DFT results

B2GP-PLYP-D3(BJ)//ωB97X-D3(BJ) run on electron-induced loss of a singly charged chlorine cation from gas-phase BCl2(PH3) leaving neutral BCl(PH3) and 2 free electrons (remark: not checked against measurements; a ground state's spin is unsure; a ligand is only loosely held, with no true bond) finished: Eth (thermochemical, 0 K) = 17.24 eV